Compound & Space group & Case & Method & Remark & Result & expt. \\
\hline
LaNaO2 & R-3m & on the lattice of LaCuO2 & PBE & without LO-TO splitting & ω$_{max}$(Γ) 693 cm^-1 & - \\
Cs2RbBiH6 & Fm-3m & - & PET-MAD-S 1.6 (machine-learned potential) & - & wavenumber of the lowest-lying optical phonon at the Brillouin zone centre (negative if imaginary) -79.18 cm^-1 & - \\
Pb$_2$HfTiO$_6$ & P4mm, #99 & - & PBE & doubtful & electron band mass 0.93 m₀ & - \\
Ga$_2$CS & R3m, #160 & +2% uniaxial strain along [0001] & PET-OMat-S (machine-learned potential) & - & wavenumber of the lowest-lying optical phonon at the Brillouin zone centre (negative if imaginary) 96.33 cm^-1 & - \\
ordered Na$_{0.5}$Li$_{0.5}$Pd$_3$ & C2/m, #12 & - & PET-OMat-S (machine-learned potential) & - & heat of formation -0.12 eV per atom & - \\
ordered In$_{0.25}$Al$_{0.75}$As & P$\bar{4}$3m, #215 & +0.75% uniaxial strain along [001] & PBE & - & calculated density 4.122 g/cm3; avg. NN distance r$_{NN}$ 2.514 Å; shortest In–neighbor distance in the first coordination shell 2.639 Å; longest In–neighbour distance in the first coordination sphere 2.639 Å; strain averaged over the two transverse directions -0.241 % & - \\
ordered Ga$_{0.75}$Al$_{0.25}$Sb & P$\bar{4}$m2, #115 & - & PBEsol & - & Debye temperature from elastic constants 262.1 K & - \\
BaSrNb$_2$O$_6$ & Fm$\bar{3}$m, #225 & - & vdW-DF-cx & - & isotropic Poisson ratio (VRH) 0.277; speed of sound (longitudinal, polycrystalline) 7.092 km/s; polycrystalline shear wave velocity 3.938 km/s; Debye temperature from elastic constants 549.4 K & - \\
β-NaFeO2-type zinc germanium nitride & - & - & HSE06@PBE & - & computed bandgap 2.99 eV & band gap 3.3 eV (orthorhombic) \\
wurtzite magnesium sulfide & - & - & PBE & - & computed bandgap 3.38 eV & - \\
Li4SrN2 & I41/amd & - & PBEsol+D3(BJ) & - & computed minimum direct band gap 1.240 eV & - \\
Zr$_3$CN$_2$ & I4/mmm, #139 & - & MACE-MPA-0 (machine-learned potential) & without LO-TO splitting & ω$_{max}$(Γ) 518 cm^-1 & - \\